DFT results

## Al3GaTi2 (Cmmm)
r2SCAN results
small-sphere absorption in water over the 400–700 nm range: 15 μm²/μm³
small-sphere absorption in water over the 700–1350 nm range: 5.5 μm²/μm³

## Au10Ag2Ca (Fmmm)
r2SCAN results
small-sphere absorption in water over the 400–700 nm range: 30 μm²/μm³
small-sphere absorption in water over the 700–1350 nm range: 2.9 μm²/μm³

## PdHfSb (Pnma)
r2SCAN results
small-sphere absorption in water over the 400–700 nm range: 13 μm²/μm³
small-sphere absorption in water over the 700–1350 nm range: 5.2 μm²/μm³

## Cd3LiRb4F12 (Im-3m)
r2SCAN results
small-sphere absorption in water over the 400–700 nm range: 2.4 μm²/μm³
small-sphere absorption in water over the 700–1350 nm range: 6.8 μm²/μm³

## AuAgLa (P-6m2)
r2SCAN results
small-sphere absorption in water over the 400–700 nm range: 37 μm²/μm³
small-sphere absorption in water over the 700–1350 nm range: 3.9 μm²/μm³

## Cu2Mg3Sr2 (C2/m)
r2SCAN results
small-sphere absorption in water over the 400–700 nm range: 28 μm²/μm³
small-sphere absorption in water over the 700–1350 nm range: 4.9 μm²/μm³

## In3ZnSc5 (P63/mcm)
r2SCAN results
small-sphere absorption in water over the 400–700 nm range: 23 μm²/μm³
small-sphere absorption in water over the 700–1350 nm range: 5.8 μm²/μm³

## Ir2ErSi2 (I4/mmm)
r2SCAN results
small-sphere absorption in water over the 400–700 nm range: 18 μm²/μm³
small-sphere absorption in water over the 700–1350 nm range: 5.3 μm²/μm³

## PtSr2Ba2 (P4/mmm)
r2SCAN results
small-sphere absorption in water over the 400–700 nm range: 42 μm²/μm³
small-sphere absorption in water over the 700–1350 nm range: 8.0 μm²/μm³

## Sn3NiSr (Pmn21)
r2SCAN results
small-sphere absorption in water over the 400–700 nm range: 14 μm²/μm³
small-sphere absorption in water over the 700–1350 nm range: 4.0 μm²/μm³

## Sn3PtCa2 (Fmmm)
r2SCAN results
small-sphere absorption in water over the 400–700 nm range: 16 μm²/μm³
small-sphere absorption in water over the 700–1350 nm range: 7.3 μm²/μm³

## Ga2Rh3Ba (P6/mmm)
r2SCAN results
small-sphere absorption in water over the 400–700 nm range: 23 μm²/μm³
small-sphere absorption in water over the 700–1350 nm range: 5.6 μm²/μm³

## YCuIn4 (Cmcm)
r2SCAN results
small-sphere absorption in water over the 400–700 nm range: 11 μm²/μm³
small-sphere absorption in water over the 700–1350 nm range: 3.4 μm²/μm³

## AlZnHfSc (F-43m)
r2SCAN results
small-sphere absorption in water over the 400–700 nm range: 14 μm²/μm³
small-sphere absorption in water over the 700–1350 nm range: 4.0 μm²/μm³

## InY2La2 (R-3m)
r2SCAN results
small-sphere absorption in water over the 400–700 nm range: 17 μm²/μm³
small-sphere absorption in water over the 700–1350 nm range: 4.4 μm²/μm³

## La3Ag4In2 (C2/m)
r2SCAN results
small-sphere absorption in water over the 400–700 nm range: 27 μm²/μm³
small-sphere absorption in water over the 700–1350 nm range: 5.9 μm²/μm³

## LaMgB (Cmcm)
r2SCAN results
small-sphere absorption in water over the 400–700 nm range: 22 μm²/μm³
small-sphere absorption in water over the 700–1350 nm range: 5.1 μm²/μm³

## Pd8SiP2 (C2/m)
r2SCAN results
small-sphere absorption in water over the 400–700 nm range: 18 μm²/μm³
small-sphere absorption in water over the 700–1350 nm range: 5.5 μm²/μm³

## Zn2AgMg4Sr (R-3m)
r2SCAN results
small-sphere absorption in water over the 400–700 nm range: 14 μm²/μm³
small-sphere absorption in water over the 700–1350 nm range: 3.4 μm²/μm³

## Pt2MgCa2 (Immm)
r2SCAN results
small-sphere absorption in water over the 400–700 nm range: 24 μm²/μm³
small-sphere absorption in water over the 700–1350 nm range: 8.2 μm²/μm³

## IrYCa (C2/m)
r2SCAN results
small-sphere absorption in water over the 400–700 nm range: 18 μm²/μm³
small-sphere absorption in water over the 700–1350 nm range: 6.1 μm²/μm³

## Pt4Mg (Imma)
r2SCAN results
small-sphere absorption in water over the 400–700 nm range: 13 μm²/μm³
small-sphere absorption in water over the 700–1350 nm range: 2.9 μm²/μm³

## V3Hf2Ge (P63/mmc)
r2SCAN results
small-sphere absorption in water over the 400–700 nm range: 13 μm²/μm³
small-sphere absorption in water over the 700–1350 nm range: 4.2 μm²/μm³

## Ga2NiCa2 (C2/m)
r2SCAN results
small-sphere absorption in water over the 400–700 nm range: 26 μm²/μm³
small-sphere absorption in water over the 700–1350 nm range: 5.8 μm²/μm³

## Cu4Zr3Ge4 (Immm)
r2SCAN results
small-sphere absorption in water over the 400–700 nm range: 10 μm²/μm³
small-sphere absorption in water over the 700–1350 nm range: 5.4 μm²/μm³

## Zr11Sb18 (I-42d)
r2SCAN results
small-sphere absorption in water over the 400–700 nm range: 11 μm²/μm³
small-sphere absorption in water over the 700–1350 nm range: 5.8 μm²/μm³

## Rh4Zr3Ca (R-3m)
r2SCAN results
small-sphere absorption in water over the 400–700 nm range: 16 μm²/μm³
small-sphere absorption in water over the 700–1350 nm range: 6.8 μm²/μm³

## CoSi4 (P3121)
r2SCAN results
small-sphere absorption in water over the 400–700 nm range: 6.2 μm²/μm³
small-sphere absorption in water over the 700–1350 nm range: 2.8 μm²/μm³

## In2AgLa8 (Immm)
r2SCAN results
small-sphere absorption in water over the 400–700 nm range: 17 μm²/μm³
small-sphere absorption in water over the 700–1350 nm range: 4.3 μm²/μm³

## CuLa2N2 (I4/mmm)
r2SCAN results
small-sphere absorption in water over the 400–700 nm range: 12 μm²/μm³
small-sphere absorption in water over the 700–1350 nm range: 19 μm²/μm³

## BiLa6Se3S2 (C2/m)
r²SCAN+rVV10 results
small-sphere absorption in water over the 400–700 nm range: 20 μm²/μm³
small-sphere absorption in water over the 700–1350 nm range: 23 μm²/μm³

## Ho5Si3C (P63/mcm)
r2SCAN results
small-sphere absorption in water over the 400–700 nm range: 15 μm²/μm³
small-sphere absorption in water over the 700–1350 nm range: 6.5 μm²/μm³